We ran DFT-PBEsol on the (11-20) surface of potassium silver gold telluride K2AgAuTe2 (space group P-6m2) (d_slab = 4.7 Å) and found that its specific surface energy is 0.3 J m⁻².
When tin-site silicon (site 3 of 3) in ordered Sn0.1875Ge0.8125 (space group Cm) (substitution level 1/6) is calculated with PBEsol0, the calculated largest Eg near the Fermi energy is 0.503 eV and the calculated energy of the lowest unoccupied state relative to the highest occupied state is 0.503 eV.
We ran DFT-HSE06 on the (101) surface of indium telluride InTe (space group I4/mcm) (d_slab = 10.8 Å) and found that its electron affinity χ is 4.1 eV.
We ran r2SCAN+SOC on the (100) surface of hafnium vanadium phosphide HfV2P (space group Cmcm) (d_slab = 6.7 Å) and found that its density of states N(E) averaged over approximately EF ± 0.2 eV is 0.881 states/eV per atom.